Computed values

ordered WS0.5Te1.5 (P-3m1), niobium dopant on a tungsten site (NbW) (next to 6 Te), 8.33% Nb doping
functional: r2SCAN+rVV10
remark: doubtful: the moment doesn't fit the electron count, so bands are partly filled on this k-mesh
net spin magnetization integrated over the cell: 0.587 μB
largest on-site spin moment: 0.117 μB

CoFe3Ta2 (P63/mmc), (10-10) surface, slab thickness = 8.1 Å
functional: MACE-MPA-0 (machine-learned potential)
specific surface energy: 2.64 J/m2

GeS (Amm2), neutral germanium-on-sulfur antisite (GeS) (4-fold site), supercell of 24 atoms, under germanium-rich conditions
functional: rVV10
defect formation energy: 1.57 eV

ordered Ta0.25Nb0.75Al3 (P2/m), neutral tantalum-on-aluminum antisite (TaAl) (site 3 of 6), 32-atom cell, chemical potentials of the pure elements
functional: BEEF-vdW
remark: doubtful: it includes the strain energy of another functional's geometry
defect formation energy: 1.85 eV

Ag3Cu2 (R-3m), neutral Ag vacancy (next to 9 Ag and 3 Cu), 35-atom cell
functional: vdW-DF3-opt2
mean density of states in a window of roughly ±0.4 eV centred on EF: 0.285 states/eV per atom

Cu3Pt (Fmmm)
functional: MACE-MPA-0 (machine-learned potential)
mean atomic volume: 13.0 Å³ per atom

Mg2RhGa (P63/mmc), Al substituting for Ga, 1 in 8
functional: PET-MAD-S 1.6 (machine-learned potential)
energy of substitution: -0.07 eV

CsCu5Se3 (Pmma), (100) surface, slab thickness = 5.0 Å
functional: DFT-HSE06
IP: 4.52 eV

Mg2Pd4Sc3 (P-3m1)
functional: BEEF-vdW
mean density of states in a window of roughly ±0.2 eV centred on EF: 0.761 states/eV per atom

C5Ti8 (R-3m), manganese dopant on a titanium site (MnTi) (3-fold site), 1 of 16 replaced
functional: MS-B86bl
mean density of states in a window of roughly ±0.4 eV centred on EF: 0.466 states/eV per atom
spin polarization around the Fermi energy: 3.38 %
net spin magnetization integrated over the cell: 2.183 μB
largest on-site spin moment: 2.946 μB

AgO2Pt (C2/m)
functional: DFT-HSE06
computed band-gap energy: 1.17 eV

Pb3Pt12Sn (Im-3m)
functional: vdW-DF2
mean atomic volume: 19.6 Å³ per atom

Fe2MnNi2Pd, thin film exposing the (110) face, thickness ~7 Å, Pt replacing the outermost Mn atoms
functional: DFT-HSE06
work function φ: 4.61 eV

BaPdSr3 (I4mm), (100) surface, slab thickness = 12.1 Å
functional: r2SCAN+SOC
computed band-gap energy: 0.00 eV

Nb2RhCo (P4/mmm), (110) surface, 7.9 Å film
functional: DFT-HSE06
remark: doubtful: it includes the strain energy of another functional's geometry
specific surface energy: 2.60 J/m2

C2MoTi (R3m), silicon dopant on a carbon site (SiC) (site 2 of 2), 3.85% Si doping
functional: DFT-HSE06
mean density of states in a window of roughly ±0.4 eV centred on EF: 0.061 states/eV per atom